- atomistic model 2 of the all-amorphous SiO₂-on-InGaZnO₄ stack, O vacancy with added N (charge +5; 2.8 Å into the amorphous InGaZnO4 from the interface; nearest its centre are N at 0.0 Å, O at 1.2 Å and O at 1.2 Å) in a stack: PBEsol on HSE06 geometries (remark: atoms' shifts narrowly missed their lab check; one small model of the interface; includes a wider rearrangement of the stack; an unsure alignment; atoms move off their sites; the defect has rebonded away from its first site) defect-induced Ga 2p core-level binding-energy shift without final-state effects, for an individual atom 3.3 Å from the defect centre 1.15 eV, initial-state O 1s core-level shift (CLS) in binding energy due to the defect for a single atom at 3.4 Å from its centre (lower in value of 2 inequivalent sites there) 0.48 eV, defect-induced O 1s BE shift without final-state effects (one atom 3.4 Å from the defect center, higher signed value of the 2 site types there) 0.61 eV, defect-induced O 1s core-level binding-energy shift without final-state effects, for an individual atom 3.7 Å from the defect centre 1.57 eV